anisotropic Eliashberg theory in PBEsol predicts that scandium titanium nitride (Sc2Ti2N3) (space group C2/m, #12) has a Tc obtained by solving the anisotropic Eliashberg equations of 0.4 K. r2SCAN+rVV10 predicts that Ba2Hg3Sn (space group Cm) has a rigidity modulus of 20 GPa and a Young's modulus of elasticity of 50 GPa.